Simulation summary

Within r²SCAN+rVV10, Cu(110) under 3% of biaxial tension is found to have a WF of 4.50 eV.

the aqueous reaction Si(NH$_2$)F$_2$-NH$_2$ + F⁻ (Si–N cleavage, SiN_x cluster model) (3 added explicit waters, c(etchant) = 1 mol/L, along the associative path) was studied in ωB97M-V/SMD//B3LYP-D4 (remark: this method missed its lab check), where its ΔG(separated reactants → reactant complex) at 25 °C equals 42.4 kJ/mol, its activation free energy from the separated reactants to the first transition state (Si–O bond formation) at 25 °C equals 43.7 kJ/mol, its G$_{rel}$ of the 1st intermediate (adduct, T = 25 °C, referenced to separated reactants) equals 37.2 kJ/mol, its G(TS2, 2 H transfers) − G(separated reactants) at 25 °C equals 53.1 kJ/mol, its ΔG of the second intermediate vs. separated reactants (adduct, 25 °C) equals 29.5 kJ/mol and its relative Gibbs energy of intermediate 3 (adduct, 25 °C, separated reactants = 0) equals -10.1 kJ/mol.

Sb in place of one Si atom in the top plane of the Co/Si-terminated CoSi(100) surface was studied in rev-vdW-DF2, where its vertical offset of Sb above the highest atoms of the clean substrate equals 0.65 Å, its distance of Sb from the ideal lattice position equals 0.65 Å, its shortest d(Sb–Co) equals 2.52 Å, its shortest d(Sb–Si) equals 2.94 Å, its Bader net atomic charge Q(Sb) equals 0.19 e and its largest shift in a host atom's position equals 0.10 Å.

The reaction MoOCl3* + H2 → MoHOCl2* + HCl on amorphous Al2O3 with 7.2 OH per nm², carrying the product of O-H* + MoOCl4 → O-MoOCl3* + HCl (1.11 nm² cell, gas at 10 Pa) was studied in transition-state theory on ωB97M-V//r²SCAN+rVV10 (remark: not checked against measurements; one patch of a glass that a learned potential made; the slab has a lower form), where its Arrhenius activation energy for reaction from the adsorbed state (250 °C) equals 1.11 eV, its log k (base 10, k in s⁻¹) for the surface reaction from the adsorbed state at 250 °C equals 0.4, its log10 of the rate constant of the reverse reaction in s⁻¹ at 250 °C equals 8.0 and its log10 of the reactive sticking coefficient at 250 °C equals -12.8.

Within DLPNO-CCSD(T)/CBS//B3LYP-D4 plus ωB97M-V/SMD solvation, the aqueous SiH(SiH$_3$)$_2$–Cl + H2O reaction (Si–Cl cleavage, cluster model of Si following a halogen etch) (+3 explicit H2O, pure H2O, associative) (remark: this method missed its lab check; no saddle was found, so a constrained structure stands in for it) is found to have an activation free energy from the separated reactants to the first transition state (Si–O bond formation) at 25 °C of 29.3 kJ/mol.

Within HSE06 + transition-state theory with r²SCAN prefactors, an O vacancy in amorphous Ga2O3 (remark: a learned potential made the glass; not checked against measurements) is found to have a standard deviation over samples of the activation energy of the defect's diffusivity at charge +2, 100 to 400 °C of 0.26 eV.

Within r²SCAN, an In atom (with a share of the trapped electrons; neighbours O at 2.13, 2.20, 2.29 and 2.33 Å; nearest metal Zn at 2.66 Å; 1.62 Å from the defect) at an O vacancy (charge 0; the missing O was bonded to 1 In, 2 Ga and 1 Zn; nearest metals In at 1.6 Å, Zn at 2.0 Å, Ga at 2.3 Å, Ga at 2.5 Å and Ga at 2.8 Å) in amorphous InGaZnO4 (remark: a learned potential made the glass) is found to have a defect-induced increase in the s-electron population of the atom's sphere of 0.17.

The reaction BuSH → SBu* + H* (by S-H scission, opening one of the surface's Si-N bonds; BuSH = butanethiol) on a-Si$_3$N$_4$ with 4.3 NH$_2$/nm² and 4.3 NH/nm² (10 Pa gas pressure, 1.16 nm² cell) was studied in transition-state theory on rev-vdW-DF2//r²SCAN+rVV10 (remark: this method missed its lab check on sticking probabilities; its edge-sharing tetrahedra may be unusually reactive; one patch of a glass that a learned potential made; the product can fall back, so it assumes a further step that takes 1 s; the slab has a lower form; with estimated vibrations), where its base-10 logarithm of the per-site net rate in s⁻¹ at 150 °C, assuming no competing reactions equals -7.5, its base-10 logarithm of the per-site net rate in s⁻¹ at 250 °C, assuming no competing reactions equals -8.8, its base-10 logarithm of the per-site net rate in s⁻¹ at 350 °C, assuming no competing reactions equals -9.7 and its base-10 logarithm of the per-site net rate in s⁻¹ at 450 °C, assuming no competing reactions equals -10.3.

Within B2GP-PLYP-D3(BJ)//ωB97X-D3(BJ), the gas-phase ion-pair formation e⁻ + TeBr → Te⁺ + Br⁻ + e⁻ (remark: not checked against measurements) is found to have a minimum energy thermochemically required for the reaction at 0 K of 7.84 eV.

the surface reaction cyclo[C(CC)CCC(CH$_2$)CHCH](ads) → cyclo[C(CC)CCC(CH)CHCH](ads) + H(ads) on Ru(10$\bar{1}$5) was studied in r²SCAN+rVV10//rev-vdW-DF2 (remark: the same calculation in rev-vdW-DF2 missed its lab check), where its intrinsic activation energy of the surface step, from the adsorbed reactant equals 0.80 eV.

Within LDA, antiparallel bilayer SnS$_2$ sliding from AbC AcB to AbC BaC stacking (out-of-plane pressure of 2 GPa, stacking labeled bottom to top, anions in uppercase) (remark: not checked against measurements) is found to have a lattice constant a (taken from the isolated layer and kept fixed) of 3.619 Å, a shift in the vacuum electrostatic potential step, Δ(V$_{above}$ − V$_{below}$) of -104.5 mV, a half the magnitude of the change in 2D out-of-plane polarization on switching of 0.462 pC/m, an interlayer sliding barrier of 43.97 meV per unit cell, a sliding energy barrier per unit area of 3.876 meV/Å^2 and a theoretical shear strength for interlayer slip of 931 MPa.

Within ωB97M-V/SMD//B3LYP-D4, the aqueous reaction NH3 + SiCl(SiH3)3 → HCl + Si(NH2)(SiH3)3 (undissociated molecules at 1 mol/L in pure water, no explicit solvent) (remark: checked against only a few measurements) is found to have a change in Gibbs energy on reaction at 25 °C of 57.0 kJ/mol and a reaction electronic energy of 62.2 kJ/mol.